DFT results

| crystal | case | method | remark | optical permittivity perpendicular to c | optical permittivity along c |
|---|---|---|---|---|---|
| wurtzite-type AlN with magnesium substituted on 16.7% and hafnium on 16.7% of the cation sites | (0001) epitaxial film, -2% biaxial strain, alloy modeled by one Al<sub>32</sub>Mg<sub>8</sub>Hf<sub>8</sub>N<sub>48</sub> SQS | r²SCAN | the same calculation in r2SCAN+rVV10 missed its lab check | 4.73 | 4.97 |